{"formula": "cubic azane (NH3)", "sg": "P2_13, #198", "xc": "r2SCAN+rVV10 and r2SCAN", "remark": "signs depend on the cell's orientation", "piezoelectric stress coefficient (e14) [C/m²]": -0.18}
{"formula": "BeS", "sg": "R3m", "xc": "r2SCAN", "remark": "signs depend on the cell's orientation", "piezoelectric stress coefficient (e15) [C/m²]": 0.13, "piezoelectric stress coefficient (e22) [C/m²]": -0.15, "piezoelectric stress coefficient (e31) [C/m²]": 0.13, "piezoelectric stress coefficient (e33) [C/m²]": -0.28}
{"formula": "monoclinic Ge(BF4)2", "sg": "C2, #5", "xc": "r2SCAN+rVV10 and r2SCAN", "remark": "signs depend on the cell's orientation", "piezoelectric stress coefficient (e34) [C/m²]": 0.49, "piezoelectric stress coefficient (e36) [C/m²]": -0.06}
{"formula": "tetragonal Al2GeTe", "sg": "I-42d, #122", "xc": "r2SCAN+rVV10 and r2SCAN", "remark": "signs depend on the cell's orientation", "piezoelectric stress coefficient (e14) [C/m²]": 0.18, "piezoelectric stress coefficient (e36) [C/m²]": 0.19}